First-principles data

rutile TiO<sub>2</sub> (space group P4<sub>2</sub>/mnm), potassium at an interstitial site by r2SCAN (remark: a lower state may be missing) => unpaired-electron count n<sub>unp</sub> at a net charge of +1 0.0, unpaired-electron count n<sub>unp</sub> at a net charge of 0 1
adsorbed CN on Si-terminated PtSi(011), with lattice axes ordered b < a < c, slab cell with a surface area of 1.58 nm² by r2SCAN+rVV10//rev-vdW-DF2 (remark: not checked against measurements; the surface itself rearranges) => adlayer formation energy per adsorbate at 5.7 nm⁻², from CH<sub>4</sub>(g), NH<sub>3</sub>(g) and H<sub>2</sub>(g) 2.74 eV, adlayer formation energy per adsorbate at 6.3 nm⁻², from CH<sub>4</sub>(g), NH<sub>3</sub>(g) and H<sub>2</sub>(g) 2.85 eV
Ge substitutional at the Sn site of freestanding single-layer 1T-SnS<sub>2</sub> by r2SCAN+rVV10 (remark: not checked against measurements) => formation energy when neutral (from diamond-structure Ge and α-Sn) 0.90 eV
α-cristobalite SiO2(101) with 4.9 single silanols per nm², reaction O-H* + HfCp(NMe2)3 → O-Hf(C5H5)(NMe2)2* + HNMe2 (first ligand exchange), 1.63 nm² cell by r2SCAN+rVV10 (remark: this method missed its lab check on barriers; a lower path may exist) => activation barrier relative to the adsorbed state 0.06 eV, transition-state energy relative to the separated reactants -1.04 eV, reverse activation barrier measured from the adsorbed final state 1.22 eV, overall reaction barrier, maximum energy rise from any state to a subsequent state, including product desorption 0.71 eV
complexation equilibrium [Ni(H<sub>2</sub>O)<sub>6</sub>]²⁺ + Cl⁻ ⇌ [NiCl(H<sub>2</sub>O)<sub>5</sub>]⁺ + H<sub>2</sub>O in water by r2SCAN-D4/SMD//B3LYP-D4 with no outer waters (remark: the same calculation in ωB97M-V/SMD missed its lab check; the method's mean absolute error on like measurements is 8.8 log units) => common logarithm of the equilibrium binding constant at 25 °C 9.6
CHCHCCH adsorbed on Mo/Si-terminated tetragonal MoSi2(110) by optB88-vdW//rev-vdW-DF2 (remark: the same calculation in rev-vdW-DF2 missed its lab check) => ΔE<sub>form</sub> (ref. CH<sub>4</sub>(g) and H<sub>2</sub>(g)) 3.92 eV
diamond-cubic Ge (space group Fd-3m), Hg on Ge's site, net spin 2 μB at charge 0 and 1 μB at charge -1 by DD-r2SCAN (remark: the spin is unsure; depends on the cell's size; such barriers missed their lab check, and real ones can be far lower) => Marcus barrier for electron capture in charge state 0 1.89 eV, Marcus hole-capture barrier, q = -1 0.14 eV
clean Mo(110) surface, reaction Ru(tmm)(CO)3 → C7H5O3Ru* + H* (by C-H scission; Ru(tmm)(CO)3 = tricarbonyl(trimethylenemethane)ruthenium) at a full inhibitor layer of 3-hexyne (bound by hexyne → C6H9* + ½ H2; 3.3 per nm²), less one molecule per cell,, in-plane cell area 1.54 nm² by r2SCAN+rVV10 (remark: not checked against measurements) => reaction energy from the separated reactants to the adsorbed products -1.50 eV
shorted metal-ferroelectric-metal structure of Pca2_1 Hf<sub>0.5</sub>Zr<sub>0.5</sub>O<sub>2</sub>(001) with Ta-terminated TaC(111) as top and bottom electrodes, film thickness 8 cation planes, ordered cation arrangement, misfit strain taken up by rock-salt TaC, sharp interfaces, no domain walls, P measured from cubic fluorite by RPBE on r2SCAN+rVV10 geometries (remark: the same calculation in r2SCAN+rVV10 missed its lab check; includes any change in the interface's bonding) => Δφ<sub>Bn</sub> on switching P from pointing toward the electrode to pointing away from it -0.56 eV
diamond cubic Si (space group Fd-3m), substitutional antimony atom next to a substitutional carbon atom, charge 0, spin 1/2, about C3v symmetry, nucleus: Si with 3 Si at 2.34 Å and 1 Sb at 2.57 Å, 4.32 Å from the atom with the most spin, mean of 3 alike by HSE06 (remark: the isotropic part lacks core polarization) => ²⁹Si isotropic hyperfine coupling constant -9.76 MHz, ²⁹Si anisotropic hyperfine parameter b (with A∥ = a + 2b) -3.83 MHz
low-density amorphous structure of InGaZnO<sub>4</sub> at 5.24 grams per cubic centimetre, In atom (bonded to 6 O; 3.11 Å from the defect) at interstitial H (charge -1; as H on metal; nearest metals Zn at 1.6 Å, Zn at 1.7 Å, Ga at 3.0 Å, In at 3.1 Å and Zn at 3.1 Å) by r2SCAN (remark: not checked against measurements; a learned potential made the glass; usually not the lowest form at this charge; includes a lasting rearrangement of the glass; without the cell's charged background, about 0.2 eV higher per unit of positive charge; with the core hole its sign may differ) => initial-state In 1s core-level shift (CLS) from the mean In binding energy in the defect-free film -0.37 eV, In 1s BE shift (initial state only, same atom, defective minus pristine) -0.14 eV
tetragonal (P42/nmc) Hf<sub>0.5</sub>Zr<sub>0.5</sub>O<sub>2</sub> doped with 18.8 at.% Ti (cation basis), σ = 0, single SQS configuration, Hf<sub>13</sub>Zr<sub>13</sub>Ti<sub>6</sub>O<sub>64</sub> by PBEsol (remark: not checked against measurements; the tetragonal cell is distorted, and is tetragonal only on average) => shortest cell edge in the pseudocubic setting 5.025 Å, b<sub>pc</sub> (a<sub>pc</sub> ≤ b<sub>pc</sub> ≤ c<sub>pc</sub>) 5.027 Å, longest pseudocubic lattice parameter 5.225 Å
amorphous indium gallium zinc oxide with an atomic ratio of In:Ga:Zn = 2:1:1, O atom (bonded to 3 In and 1 Ga; 3.07 Å from the defect) at an O vacancy (charge 0; the missing O was bonded to 2 Ga and 1 Zn; nearest metals Zn at 1.5 Å, Ga at 1.6 Å, Ga at 2.3 Å, Ga at 2.5 Å and Ga at 3.4 Å) by LAK on r2SCAN geometries (remark: such values missed their lab check; a learned potential made the glass) => ¹⁷O NMR quadrupolar coupling parameter C_Q 1.86 MHz
the gas-phase dissociative electron attachment e⁻ + WCp(CO)2 → W(CO)2⁻ + Cp by B2GP-PLYP-D3(BJ)//ωB97X-D3(BJ) (remark: not checked against measurements; a ground state's spin is unsure) => thermochemical threshold at 0 K 3.32 eV
amorphous indium gallium zinc oxide with an atomic ratio of In:Ga:Zn = 1:1:2, H atom (of a hydroxyl; nearest O at 0.981 and 1.95 Å; its O has Ga at 1.88 Å (which has 4 O), Zn at 2.04 Å (4 O)) at interstitial H (charge +1; as a hydroxyl; nearest metals Ga at 2.3 Å, Zn at 2.4 Å, Ga at 2.7 Å, Zn at 2.9 Å and Ga at 3.6 Å) by r2SCAN (remark: such values missed their lab check, which had only other elements; a learned potential made the glass) => C_Q(²H) 0.246 MHz, asymmetry parameter η of the electric field gradient tensor 0.13
clean TiN(100), surface Ti atom (bonded to 5 N, and to O of the adsorbate; 0.1 Å above the adsorbate-free surface's top heavy atom) beside intact adsorbed NO, adsorption density 0.86 nm⁻² by r2SCAN on r2SCAN+rVV10 geometries => ground-state partial charge on Ti from Bader analysis 1.96 e, q<sub>Bader</sub>(Ti) with the core hole (hole charge included) 1.59 e
ZrO<sub>2</sub> in the tetragonal P42/nmc phase with 6.25% yttrium and 6.25% tantalum substitution on the cation sublattice, σ = 0, single SQS configuration, Zr<sub>28</sub>Y<sub>2</sub>Ta<sub>2</sub>O<sub>64</sub> by HSE06 (remark: not checked against measurements) => computed energy band gap (counting any defect levels) 5.58 eV
anosovite-type Ta<sub>3</sub>N<sub>5</sub>, nitrogen-site hydrogen, 8f Wyckoff site, 3 Ta neighbours at a mean 2.01 Å, Δμ_H = -0.71 eV, Δμ_N = -1.02 eV by r2SCAN with HSE06 band edges (remark: not checked against measurements) => E<sub>f</sub>(q = +2, E<sub>F</sub> = E<sub>VBM</sub>) -2.03 eV, defect formation energy with E<sub>F</sub> halfway between the VBM and CBM 0.24 eV
amorphous In-Ga-Zn oxide (In:Ga:Zn = 1:1:4), O atom (bonded to 4 Zn; 3.89 Å from the defect) at interstitial H (charge -1; as H on metal; nearest metals In at 1.8 Å, Ga at 2.4 Å, Zn at 2.6 Å, Zn at 2.7 Å and Ga at 3.3 Å) by HSE06 on r2SCAN geometries (remark: such values missed their lab check; a learned potential made the glass; usually not the lowest form at this charge) => ¹⁷O NMR quadrupolar coupling parameter C_Q 2.47 MHz
the aqueous cleavage of the Si-O bond of Si(C3H7)(OH)2-OSiH3 (a cluster model of a low-k film or a silane's monolayer) by water, 3 further explicit waters, in pure water, an alternative to the lowest path found, associative path by ωB97M-V/SMD//B3LYP-D4 (remark: this method missed its lab check) => largest free energy barrier at 25 °C measured from the reactants or any preceding minimum 116.1 kJ mol⁻¹
NbCl<sub>5</sub> on clean C54-TiSi<sub>2</sub>(001), 0.64 intact molecules per nm² by optB88-vdW (remark: the thin slab distorts; the surface is metastable, as it has a lower form) => shortest interfacial Cl-Ti bond, adsorbate Cl to substrate Ti 2.38 Å
gaseous InMe2Et by PBE0-D3(BJ) => dipole moment μ 0.18 D, highest occupied molecular orbital eigenvalue, ε<sub>HOMO</sub> -6.61 eV, computed HOMO–LUMO gap 5.73 eV, E<sub>ZPVE</sub> 352.5 kJ mol⁻¹, standard entropy S° at 298 K 428 J/(mol K), calculated harmonic wavenumber of the strongest IR absorption band 732 1/cm
reaction AlCpCl2* → AlCpCl* + Cl* on Al/Ir-terminated IrAl(110) by harmonic transition-state theory on optB88-vdW//rev-vdW-DF2 (remark: the same calculation in rev-vdW-DF2 missed its lab check on barriers; the saddle has no imaginary mode on a rigid slab) => log10 of the rate constant of the forward reaction in s⁻¹ at 200 °C 8.2, log10 of the rate constant of the forward reaction in s⁻¹ at 300 °C 8.9, log10 of the rate constant of the forward reaction in s⁻¹ at 400 °C 9.5, log10 of the reverse reaction rate per site in s⁻¹ at unit coverages and 300 °C 9.0, log10 of the reaction probability per gas-surface collision at 300 °C 0.0
wurtzite-type GaN with scandium substituted on 8.33% of the cation sites, (0001) film, -3% epitaxial strain, one Ga<sub>44</sub>Sc<sub>4</sub>N<sub>48</sub> SQS supercell, single-domain state by r2SCAN+rVV10 => clamped-ion e33 -1.00 C/m², ionic contribution to the piezoelectric coefficient e33 1.51 C/m², clamped-ion elastic constant C33 489 GPa
amorphous In-Ga-Zn oxide (In:Ga:Zn = 5:1:6), O atom (bonded to 2 In and 2 Zn; 3.11 Å from the defect) at interstitial H (charge +1; as a hydroxyl; nearest metals Zn at 2.4 Å, Zn at 2.6 Å, In at 2.7 Å, In at 2.9 Å and Zn at 3.0 Å) by r2SCAN (remark: such values missed their lab check; a learned potential made the glass) => ¹⁷O NMR quadrupolar coupling parameter C_Q -2.51 MHz, asymmetry parameter η of the electric field gradient tensor 0.77
Pt (space group Fm-3m), isolated [110] nanowire with a diameter of 1.72 nm, made, 43 atoms/cell, 300 K, I ∥ wire axis by PBEsol + non-self-consistent spin-orbit coupling (remark: not checked against measurements; the k-mesh may miscount a channel) => ballistic conductance at -0.2 eV relative to the Fermi level 35.5 G₀, ballistic conductance at -0.1 eV relative to the Fermi level 37.3 G₀, ballistic conductance at +0.1 eV relative to the Fermi level 33.6 G₀, ballistic conductance at +0.2 eV relative to the Fermi level 30.5 G₀
MgO (space group Fm-3m), cation-plane coherent twin interface on (111) by HSE06 on r2SCAN geometries (remark: not checked against measurements) => planar fault energy 1107 mJ/m²
4H-SiC (space group P6<sub>3</sub>mc), silicon-site vacancy, 4H host, h site of the Si sublattice, -1 charge state, spin-3/2, near-C3v symmetry by HSE06 => total net spin on carbon atoms 2.86 electrons, total net spin on silicon atoms 0.14 electrons
gaseous RuO(OH)2, name: dihydroxooxoruthenium by PBE0-D3(BJ)//ωB97X-D3(BJ) (remark: the singlet is spin-contaminated, so the true gap may differ much; a ground state's spin is unsure) => singlet–triplet electronic energy gap (E<sub>S</sub> − E<sub>T</sub>) 0.06 eV
AlH(CH<sub>3</sub>)(ads) → Al(CH<sub>3</sub>)(ads) + H(ads) on Al<sub>3</sub>Sc(111) with mixed Al/Sc termination by optB88-vdW//rev-vdW-DF2 (remark: this method puts whole depositions too far uphill) => reaction energy with each species adsorbed separately -0.02 eV
RuCl2(CO)2(a) → RuCl2(CO)(a) + CO(a) on iodine-precovered ruthenium (0001) at 4.9 I nm⁻², slab cell with a surface area of 1.02 nm² by RPBE//rev-vdW-DF2 (remark: the barrier may be too low, as DFT didn't follow the whole path) => activation barrier relative to the adsorbed reactant 1.00 eV, transition-state energy relative to the separately adsorbed products 2.09 eV
the aqueous cleavage of the Si-N bond of Si(OH)3-NHCH3 (a cluster model of SiCN) by H3PO4, 3 further explicit waters, etchant at 1 mol/L, associative path by ωB97M-V/SMD//B3LYP-D4 (remark: this method missed its lab check; ωB97M-V's Si-N barriers are far below those from measured etch rates) => gas-phase electronic energy term in the Gibbs free energy barrier ΔG‡ at 25 °C 8.0 kJ mol⁻¹, continuum solvation correction ΔΔG_solv to the free-energy barrier at 25 °C 34.1 kJ mol⁻¹, ΔZPVE term in ΔG‡ (25 °C) -10.2 kJ mol⁻¹, thermal enthalpy part of the Gibbs energy barrier at 25 °C 1.4 kJ mol⁻¹, ΔG‡ − ΔH‡ at 25 °C (entropic term, −TΔS‡) -3.9 kJ mol⁻¹